Calculated properties

## transition state (TS) of WF6(g) + Si(NH2)4(g) → W(NH2)F5(g) + SiF(NH2)3(g), singlet path; second reactant: a molecular model of an amino group; surface modeled: silicon nitride
ωB97X-D3(BJ) results
abs(ν_imag): 73 cm^-1
net Hirshfeld charge on the first reactant moiety: -0.14 e